The etch step (*O)Si(OH)3 + H3PO4(g) → *OH + Si(OH)3(OPO(OH)2)(g) (H3PO4 breaking the last Si-O back bond; once the site has reacted with 1 H2O) on α-quartz SiO2(0001) with 9.7 geminal silanols per nm² (1.44 nm² cell) was studied in HSE06-D3(BJ)//r2SCAN+rVV10 (remark: r2SCAN+rVV10 missed its lab check on barriers; a barrierless path may exist; a higher saddle may lie on the way), where its intrinsic activation barrier (referenced to the adsorbed reactants) equals 1.58 eV, its ΔE<sub>TS</sub> vs. isolated reactants equals 0.39 eV, its E<sub>a</sub>,rev (from adsorbed products) equals 1.28 eV and its overall energy barrier (largest increase from any state to a subsequent one, including desorption) equals 1.76 eV.
Within ωB97M-V with measured sublimation enthalpies, the reaction Rh(cod)Cp(g) + 69/2 O3(g) → Rh(s) + 13 CO2(g) + 69/2 O2(g) + 17/2 H2O(g) (cod: 1,5-cyclooctadiene) (remark: this method missed its lab check) is found to have a ΔH_298K for the reaction of -140.55 eV.
an antiparallel bilayer of BN sliding from Ab Ba to Ab Cb stacking (site letters run upward through the stack, cations lowercase and anions uppercase) was studied in r2SCAN+rVV10, where its fixed lattice constant (a = a<sub>monolayer</sub>) equals 2.498 Å.
Within r2SCAN+rVV10, the reaction H* → H(g) (desorption of a radical) at a surface P atom on H-terminated GaP(001)-(2×2) (one H per dimer, 1.18 nm² cell) is found to have a length of the P-H bond before it breaks of 1.41 Å.